Simulation summary

r2SCAN gives Si-site Cu in sinoite (disilicon dinitride oxide) (net spin 2 μB at charge -1 and 1 μB at charge -2) a mass-weighted displacement ΔQ between the charge states (-1/-2) of 1.19 amu^½ Å and a largest displacement of an atom between the charge states (-1/-2) of 0.10 Å.
DD-r2SCAN gives S on Si's site next to Se on Si's site in diamond cubic Si (Fd-3m) (net spin 0 μB at charge +2 and 1 μB at charge +1) a mass-weighted displacement ΔQ between the charge states (+2/+1) of 0.59 amu^½ Å and a largest displacement of an atom between the charge states (+2/+1) of 0.03 Å.
r2SCAN predicts that Se on As's site next to a vacancy of As in zinc-blende GaAs (F-43m) (net spin 0 μB at charge +2 and 1 μB at charge +1) (remark: one charge is never the lowest (negative U); the pair isn't bound at some charges) has a mass-weighted displacement ΔQ between the charge states (+2/+1) of 8.00 amu^½ Å and a largest displacement of an atom between the charge states (+2/+1) of 0.67 Å.
HSE06 predicts that an O vacancy near the interface of ZrO2/SiO2 on Si(001) (2.3 Å into the amorphous SiO2 from interface 3, the second interface of SiO2 with ZrO2, at a site bonded to 2 Si) (remark: one site in one model; one charge is only metastable; not converged with the cell's size; this method missed its lab check; includes rebonding) has a mass-weighted displacement ΔQ between the charge states (+1/0) of 23.1 amu^½ Å.
HISS predicts that the W–vacancy complex (W_Hf–V_Hf) in monoclinic hafnium oxide (net spin 1 μB at charge +1 and 0 μB at charge 0, in a metastable form at charge 0) (remark: one charge is never the lowest (negative U)) has a mass-weighted displacement ΔQ between the charge states (+1/0) of 3.59 amu^½ Å and a largest displacement of an atom between the charge states (+1/0) of 0.16 Å.
r2SCAN gives O-site P in beta-gallium oxide (C2/m, No. 12) (on the O site with 3 Ga neighbours at a mean 1.91 Å, net spin 1 μB at charge +2 and 0 μB at charge +1, in a metastable form at charge +1) (remark: one charge is never the lowest (negative U)) a mass-weighted displacement ΔQ between the charge states (+2/+1) of 2.85 amu^½ Å and a largest displacement of an atom between the charge states (+2/+1) of 0.18 Å.
HISS gives a vacancy of O next to a vacancy of O in HfZrO4 (Pc) (on the O site with 2 Hf + 1 Zr neighbours at a mean 2.11 Å and the O site with 2 Hf + 2 Zr neighbours at a mean 2.19 Å, net spin 1 μB at charge -1 and 0 μB at charge -2, in a metastable form at charge -1) (remark: one charge is never the lowest (negative U)) a mass-weighted displacement ΔQ between the charge states (-1/-2) of 4.98 amu^½ Å and a largest displacement of an atom between the charge states (-1/-2) of 0.45 Å.
r2SCAN predicts that Al on Si's site next to O on N's site in beta-Si3N4 (P63/m) (on the N site with 3 Si neighbours at a mean 1.73 Å, net spin 0 μB at charge 0 and 1 μB at charge -1) (remark: one charge is never the lowest (negative U)) has a mass-weighted displacement ΔQ between the charge states (0/-1) of 5.90 amu^½ Å and a largest displacement of an atom between the charge states (0/-1) of 1.06 Å.